Calculated properties

According to r2SCAN, an H atom (neighbours Zn at 1.64 Å (which has 3 O), Ga at 2.01 Å (3 O); nearest O at 2.69 and 2.72 Å) at an O vacancy holding one H (charge -1; as H on metal; the missing O was bonded to 2 Ga and 2 Zn; nearest metals Ga at 1.5 Å, Ga at 1.6 Å, Zn at 1.9 Å, Zn at 2.4 Å and Zn at 2.9 Å) in amorphous Ga-Zn-O with Ga:Zn = 1:1 (remark: such values missed their lab check, which had only other elements; a learned potential made the glass; metals trap two of the electrons, and in HSE06 such forms are almost never as stable as charge +1) has a ²H quadrupole coupling constant C_Q of 0.055 MHz and an asymmetry ηQ of the quadrupole coupling tensor of 0.16.
According to LAK on r2SCAN geometries, an In atom (with a share of the trapped electrons; neighbours O at 2.15, 2.16, 2.35 and 2.35 Å; nearest metal Zn at 2.96 Å; 1.63 Å from the defect) at an O vacancy holding one H (charge -1; as H on metal; the missing O was bonded to 1 Ga and 2 Zn; nearest metals In at 1.6 Å, In at 1.8 Å, Zn at 1.9 Å, Zn at 3.5 Å and In at 3.6 Å) in a-In–Ga–Zn–O with cation ratio In:Ga:Zn = 5:1:3 (remark: such values missed their lab check, which had only other elements; a learned potential made the glass; it may ionize in a larger cell; metals trap two of the electrons, and in HSE06 such forms are almost never as stable as charge +1) has a ¹¹⁵In nuclear quadrupole coupling constant (C_Q) of 161 MHz and an asymmetry ηQ of the quadrupole coupling tensor of 0.40.
At the r2SCAN level, interstitial F in Ni2Si (Pnma) (most stable position, F coordination: 1 Si + 3 Ni) (remark: rough, from a coarse k-mesh) shows a relaxation volume ΔV_rel of 13.1 Å3.
According to RPBE on rescaled rev-vdW-DF2 geometries, Pt in place of one Mo atom 1.5 Å below the Si-terminated Mo3Si(110) surface (Pt relaxes off the site) (remark: the same calculation in rev-vdW-DF2 missed its lab check on pure metals) has a ΔE_sub (Pt from Pt(s), Mo to Mo(s)) of 0.11 eV and an energy change on moving the impurity to this site from an equivalent site 4.1 Å below the surface of -0.96 eV.